Computed values

Compound; Symmetry; Case; Functional; Remark; Result
extra Al atom adsorbed on the terminating Al/Ru layer of Os₂Al₃-type Ru₂Al₃(110); -; unreconstructed surface; GGA-PBEsol; "the same calculation in r2SCAN missed its lab check on pure metals' adatoms; this ideal face wouldn't be stable in equilibrium; uses lower magnetic states in which it wasn't relaxed"; migration barrier (along [-110]) 1.11 eV
molybdenum silicide MoSi₂; #139; diffusion of interstitial Au; PBEsol on r²SCAN geometries; not checked against measurements; "migration barrier (within the (001) plane) 1.44 eV; upper bound on the migration barrier (in all three dimensions) 3.55 eV"
NiAl intermetallic; #221; Au diffusion via vacancies, substituting for Al, as a complex with a vacant Al site; RPBE on r²SCAN geometries; "not checked against measurements; activation energies built on it missed their lab check"; "migration barrier (in all three dimensions) 2.23 eV; top of the highest hop in which the guest moves (above the lowest guest-vacancy pair) 2.23 eV"
hafnium silicide Hf₂Si; #140; Si_Hf-V_Hf pair; GGA-PBEsol; "the same calculation in r2SCAN missed its lab check on diffusion in compounds; a lower path may exist"; "migration barrier (in the basal plane) 2.55 eV; activation energy of diffusion, formation plus migration (in the basal plane, stoichiometric crystal at 300 °C) 8.44 eV"
tungsten carbide WC; #187; Mg diffusion via vacancies, substituting for W, as a complex with a vacant W site; RPBE on r²SCAN geometries; "not checked against measurements; activation energies built on it missed their lab check"; "migration barrier (within the (001) plane) 3.37 eV; upper bound on the migration barrier (in all three dimensions) 3.89 eV; top of the highest hop in which the guest moves (above the lowest guest-vacancy pair) 1.15 eV"
Mo3Si; Pm-3n; Si on Mo's site paired with one Mo vacancy; r²SCAN; this method missed its lab check on diffusion in compounds; "migration barrier 1.66 eV; activation energy of diffusion, formation plus migration (stoichiometric crystal at 300 °C) 5.44 eV"
monoclinic HfO₂; #14; diffusion of interstitial Be, path: the lowest for long-range travel along one line, charge +2; GGA-PBEsol; not checked against measurements; migration barrier 0.62 eV
tungsten silicide WSi₂; #139; Ag diffusion via vacancies, substituting for W, as a complex with a vacant W site; optB86b-vdW on r²SCAN geometries; "not checked against measurements; an upper bound; activation energies built on it missed their lab check"; "migration barrier (within the (001) plane) 6.64 eV; upper bound on the migration barrier (in all three dimensions) 7.56 eV; top of the highest hop in which the guest moves (above the lowest guest-vacancy pair) 2.82 eV"